Simulation summary

Calculations on substitutional Sn on the Zn site in orthorhombic ordered Mg<sub>0.5</sub>Zn<sub>0.5</sub>O (space group Pmc2<sub>1</sub>, No. 26) (alloy with an ordered atomic arrangement) with DD-RSH-CAM (remark: a charge may not be stable) yield a luminescence band width at 300 K for capture of a hole by the defect with charge +1 of 0.67 eV.
With HSE06, we obtain for interstitial Ta in MgZn3Se4 (space group P-43m) (an ordered alloy) (remark: a lower state may be missing; this method missed its lab check on levels) a luminescence band width at 300 K for capture of a hole by the defect with charge +1 of 0.45 eV.